lithium gallium hydride (LiGaH4) (space group Cmcm, No. 63); PBEsol; crystallographic density D_x 2.11 g/cm^3